Simulation summary

| Crystal | System | Method | Remark | Solute binding energy at the most stable site relative to a substitutional site in bulk WSi$_2$, negative if bound [eV] |
|---|---|---|---|---|
| Cl substitution for Si at the (114)[1$\bar{1}$0] symmetric tilt GB in C11b-type WSi$_2$ | area per solute atom of 0.82 nm² | RPBE | not checked against measurements | -1.75 |